According to ωB97M-V/SMD//B3LYP-D4, the first transition state in the aqueous cleavage of the Si-O bond of Si(OSiH3)3-OH (a cluster model of SiO2) by H2SO4 (3 further explicit waters, etchant at 1 mol/L, its parts already together, associative path; at this point: Si-O forms and H transfer) has a Si–O(leaving group) Wiberg bond index of 0.49, an IAO atomic charge at the Si centre of 1.90 e, an IAO partial charge of the leaving oxygen atom of -0.72 e and a Si-O WBO (bond being formed) of 0.26.
According to ωB97M-V//r2SCAN+rVV10, the reaction Ru(chd)(CO)2* + H2 → Ru(chd)(CO)(H2)* + CO on methylated amorphous SiO2 (a model of SiOCH), with 2.8 Si-CH3 and 1.4 OH per nm², carrying the product of Ru(chd)(CO)3 → Ru(chd)(CO)2* + CO (1.45 nm² cell) (remark: not checked against measurements; an approximate top, which may be no true saddle; an unconfirmed saddle; one patch of a glass that a learned potential made; the slab may have a lower form) has a transition-state energy relative to the adsorbed state of 1.31 eV and an energy of the transition state with respect to the separated reactants of 1.22 eV.